First-principles data

At the HSE06 on r²SCAN geometries level, an In atom (with a share of the trapped electrons; neighbours O at 2.10, 2.15, 2.19, 2.33 and 2.60 Å; nearest metal In at 3.10 Å; 1.85 Å from the defect) at an O vacancy (charge 0; the missing O was bonded to 3 In; nearest metals In at 1.7 Å, In at 1.8 Å, In at 2.1 Å, In at 3.5 Å and In at 3.8 Å) in amorphous indium zinc oxide with an atomic In:Zn ratio of 5:1 (remark: such values missed their lab check, which had only other elements; a learned potential made the glass; it may ionize in a larger cell) shows a C_Q (e²qQ/h) of ¹¹⁵In of 240 MHz and an electric-field-gradient (EFG) asymmetry η of 0.38.
According to rev-vdW-DF2//r²SCAN+rVV10, the reaction O-H* + O-Ti(OtBu)3* → (O)2Ti(OtBu)2* + tBuOH (later ligand exchange; following O-H* + Ti(OtBu)4 → O-Ti(OtBu)3* + tBuOH; the grafted Ti is bonded to one O and one OH of the surface) on hydroxylated anatase TiO2(001), with 4.7 terminal OH per nm² (1.28 nm² cell) (remark: not checked against measurements) has an E_rxn to fully separated products of 1.42 eV, a ΔE_rxn (separated products, best site found) of 0.55 eV, a reaction energy with products still adsorbed of 0.18 eV and an energy of desorption of the gaseous product of 1.23 eV.
According to LDA, wurtzite GaN co-doped with Ca (25% of cation sites) and Nb (12.5% of cation sites) (stress-free, one quasi-random Ga30Ca12Nb6N48 cell) (remark: not checked against measurements) has a static dielectric constant in the c-plane, strain-clamped of 12.93 and a low-frequency dielectric constant for E ∥ c, clamped cell of 15.10.
According to r²SCAN+rVV10, the etch step F2(g) → F (on a further Si) + F (on the site's neighbour Ge and the site's own Si), with the surface's Ge-Si (the named bond) parted (the first reaction of F2 near the Si-Ge back bond of (*Ge)(*Si)(*SiF)SiF; Ge in place of one of the site's Si neighbours) on (100) silicon with a 2×1 dimer reconstruction and every dimer atom singly F-terminated (1.18 nm² cell) has a change in surface-normal dipole per cell with products adsorbed vs. the pre-reaction surface (outward positive) of -0.06 e Å.
According to HSE06, the Al self-interstitial (Al_i) in α-Al2O3 (net spin 0 μB at charge +1 and 1 μB at charge 0, in a metastable form at charge +1) (remark: a lower electronic state was found; from an extrapolated curve; such barriers missed their lab check, and real ones can be far lower) has an electron capture barrier E_b (classical, CCD, initial charge state q = +1) of 0.23 eV, an E_b (Marcus), electron capture, q = +1 of 0.19 eV and an E_b (Marcus), hole capture, q = 0 of 2.24 eV.
At the HSE06 level, a Si atom (bonded to 2 Si at 2.36 to 2.37 Å and 1 Ge at 2.56 Å; 2.0 Å from the defect's centre; 0.8 Å into the Si from the interface) at a Ge vacancy (charge 0; 0.7 Å into the Si0.5Ge0.5 from the interface) in a stack of coherent epitaxial Si0.5Ge0.5 film on Si(001) (remark: one small model of the interface; includes a wider rearrangement of the stack; atoms move off their sites) shows a silicon partial atomic charge (IAO scheme, ground state) of 0.01 e.
According to r2SCAN, B on Ga's site next to interstitial Be in wurtzite GaN (P63mc) (charge +2, Cs symmetry, local vibrational mode: the 8th highest of 13, mostly of atoms other than the defect's B and Be, in a phonon gap) has a modal KE fraction (N neighbour, 1.55 Å from defect B) of 0.41, a modal KE fraction (N neighbour, 1.56 Å from defect B) of 0.36, a kinetic energy distribution (KED) fraction for the Be atom in the defect of 0.08 and a modal KE fraction (N neighbour, 1.64 Å from defect Be) of 0.04.
At the r²SCAN ΔSCF level, N on C's site next to Sn on C's site in C (Fd-3m) (charge -1, atom: Sn with 1 N at 1.84 Å and 8 C at 1.90 to 2.55 Å, part of the defect) (remark: such values missed their lab check, which had only other elements; one k-point can split like atoms by about 0.3 eV) shows a Sn 3d XPS chemical shift vs. Sn on the C site (q = 0) of -1.11 eV, a Sn 3d initial-state CLS vs. Sn_C (q = 0) of -1.16 eV and a core-hole screening contribution to the Sn 3d binding-energy shift with respect to substitutional Sn_C with charge 0 of 0.05 eV.
At the binary-encounter-Bethe (BEB) theory on G0W0 levels//ωB97X-D3(BJ) level, gaseous CF3CH2CF3 (name: 1,1,1,3,3,3-hexafluoropropane) (remark: not checked against measurements) shows an electron-impact total ionization cross section (TICS) at 200 eV of 11.0 Å², an electron-impact total ionization cross section (TICS) at 500 eV of 7.32 Å² and an electron-impact total ionization cross section (TICS) at 1000 eV of 4.67 Å².
At the transition-state theory with Eckart tunneling on r²SCAN-D4//ωB97X-D3(BJ) level, the protonolysis reaction Al(CH3)3(g) + CH3SH(g) → Al(CH3S)(CH3)2(g) + CH4(g) (remark: the same calculation in ωB97M-V missed its lab check on rates) shows a log10 k_HPL at 100 °C (k in cm³/molecule/s) of -13.5, a log10 k_HPL at 200 °C (k in cm³/molecule/s) of -13.6, a log10 k_HPL at 300 °C (k in cm³/molecule/s) of -13.6 and a log10 k_HPL at 400 °C (k in cm³/molecule/s) of -13.6.
According to harmonic transition-state theory on RPBE//rev-vdW-DF2, (CH3)3CNH2* → CH3C(CH2)(CH3)NH2* + H* on Ru(0001) with 0.6 p-cymene molecules per nm² preadsorbed (1.59 nm² cell, cymene: p-cymene) (remark: any barrier to entering the layer is left out; may be too fast, as any rise to the separated fragments isn't counted) has a decadic logarithm of the reactive sticking coefficient at 300 °C in the absence of blocking by the layer of -11.1.
According to RPBE on rescaled r²SCAN geometries, the V_W–C complex in WSi2 (I4/mmm) (remark: not checked against measurements) has a log₁₀(N_vac/N_host) for a trapped C fraction of 0.5 at T = 100 °C of -21.9, a log₁₀(N_vac/N_host) for a trapped C fraction of 0.5 at T = 400 °C of -12.1 and a log₁₀(N_vac/N_host) for a trapped C fraction of 0.5 at T = 800 °C of -7.5.
According to r2SCAN, an O atom (bonded to 2 In and 2 Zn; 3.34 Å from the defect) at interstitial H (charge -1; as H on metal; nearest metals In at 1.8 Å, In at 1.9 Å, Zn at 2.9 Å, Zn at 3.0 Å and Zn at 3.2 Å) in amorphous indium zinc oxide with an atomic In:Zn ratio of 1:1 (remark: such values missed their lab check; a learned potential made the glass; usually not the lowest form at this charge) has an oxygen-17 quadrupolar coupling C_Q of 3.48 MHz and an electric-field-gradient (EFG) asymmetry η of 0.74.
At the r2SCAN level, a sulfur–zinc divacancy (V_S–V_Zn) in zinc-blende ZnS (charge -2, atom: S with 3 Zn at 2.26 Å, 2.2 Å from the defect) shows a S Bader charge q (ground state) of -0.91 e and a Δq_Bader(S) relative to the pristine bulk of 0.03 e.
At the LAK on r²SCAN geometries level, an In atom (neighbours O at 2.02, 2.03, 2.18, 2.22 and 2.28 Å; nearest metal In at 3.23 Å; 2.66 Å from the defect) at interstitial H (charge +1; as a hydroxyl; nearest metals Zn at 2.4 Å, In at 2.7 Å, In at 2.7 Å, Zn at 2.9 Å and Zn at 3.0 Å) in amorphous phase of In-Ga-Zn-O with 2:1:3 cation stoichiometry (remark: such values missed their lab check, which had only other elements; a learned potential made the glass; the sign means little, as η is near 1) shows a C_Q (e²qQ/h) of ¹¹⁵In of -232 MHz and an electric-field-gradient (EFG) asymmetry η of 0.93.
At the ωB97X-D3(BJ) level, gaseous NiH(GeH3)Cl2 (remark: spin-contaminated; a species has a lower, rearranged form) shows a permanent electric dipole moment (μ) of 2.03 D.
At the HSE06 level, N on O's site with added H near the interface of amorphous SiO2 on amorphous InGaZnO4 (model 2) (3.5 Å into the amorphous InGaZnO4 from interface 2) (remark: one site in one model; a metastable level; the glass itself may hold the carrier; the passivant doesn't stay bonded at the defect; this method missed its lab check) shows an E(+1/0) − E_V, with E_V of amorphous InGaZnO4 of 0.90 eV.
According to LDA, polar orthorhombic (Pca21) ZrO2 with Nd on 6.25% of the cation sites and compensating vacancies on 1.56% of the O sites ((111) film at +2% biaxial strain, one quasi-random Zr30Nd2O63 cell, single domain, axis 1 the long one and 3 along the polarization as counted from fluorite) (remark: not checked against measurements) has a substrate-clamped piezoelectric constant d33,f in the out-of-plane direction of 0.29 pm/V.
At the r²SCAN+rVV10 level, a gain peak (mostly the antisymmetric Si-O stretch of O bonded to two Si) in the infrared difference spectrum (after less before, reacting groups only, field normal to the surface, 20 cm-1 line width) of the step O-H* + SiMe3(NC4H8) → O-SiMe2(NC4H8)* + CH4 on amorphous SiO2 surface model (OH coverage = 4.1 nm⁻²) (1.5 nm² cell) (remark: such values missed their lab check in r2SCAN+rVV10; one small patch, and a learned potential made the glass; the product may have lower forms) shows a ν̃_harm of 1133 cm^-1.
According to r²SCAN+rVV10, one Ar atom in amorphous MgSiO3 (at one cell's lowest site, centred 2.47 Å from the nearest atom of the undisturbed glass, closest contact Ar to O 2.74 Å) (remark: not checked against measurements; a learned potential made the glass; bonds of the glass change) has a solution energy E_sol (gas-phase reference, negative = bound) of 0.41 eV and a ZPE correction to E_sol of 0.03 eV.
According to ωB97X-D3(BJ), gaseous MnCp(CO)(NH3)⁺ (sextet, cation of: ammine(carbonyl)(cyclopentadienyl)manganese) (remark: a ground state's spin is unsure) has a Hirshfeld charge on Mn of 0.43 e, a net Hirshfeld charge on the C₅H₅ ligand of 0.02 e, a charge on the carbonyl ligand from Hirshfeld population analysis of 0.20 e, a net charge on the ammine ligand from Hirshfeld population analysis of 0.34 e, a spin population (Hirshfeld) of the manganese atom of 4.55 and a Cp spin population (Hirshfeld) of 0.30.
According to r²SCAN+rVV10, the band of the umbrella of CH3 bonded to three Mo (mixed with the antisymmetric deformation of CH3 bonded to three Mo; one mode per cell) at the reacting site before the step Me* + H* → CH4 (earlier: CH4 dissociates at a bond to H) on bare Mo(110) (1.1 nm² cell) (remark: such values missed their lab check in r2SCAN+rVV10) has a ν̃_harm of 1253 cm^-1 and a harmonic wavenumber with deuterium substituted for hydrogen of 929 cm^-1.
At the PBEsol level, the band of the symmetric Si-Cl stretch of Cl bonded to Si (mixed with the skeletal bend at Si bonded to two Cl, O and Si; Si-Si stretch of Si bonded to three Cl and Si; the 3rd highest in wavenumber of 3 such; one mode per cell) at the reacting site after the step O-H* + Si2Cl6 → O-Si(SiCl3)Cl2* + HCl (SiCl3 = trichlorosilyl) on amorphous InGaZnO4 with 6.9 OH per nm² (1.2 nm² cell) (remark: not checked against measurements; one small patch, and a learned potential made the glass; the product may have lower forms; rough, from few k-points) shows an infrared intensity per cell, sum of the two in-plane polarizations of 1.3 km/mol.
According to HSE06 on r²SCAN geometries, an extra Co atom in amorphous Sc2O3 (charge +2, mean over cells) (remark: not checked against measurements; a learned potential made the glass) has an E_m for migration 10 Å away from the lowest-energy site of 1.88 eV.